Computed values

MnNiP in P-62m
functional: r2SCAN meta-GGA
density: 6.79 g/cm³
energy above competing phases: -55 meV/atom
cohesive energy: 4.39 eV/atom
states at Fermi level: 0.26 per eV per atom

La3V2N6 in I4/mmm, no. 139
functional: GGA-PBE
bulk modulus: 154 GPa

Zr5V2H13 in I-4m2, no. 119
functional: r2SCAN meta-GGA
magnetic moment: 0.0 μB per atom

KFe2TaSe4 in Cm, no. 8
functional: a test of r2SCAN+rVV10's magnetic order (no splitting calculated)
mean altermagnetic splitting in HSE06: 0.000 eV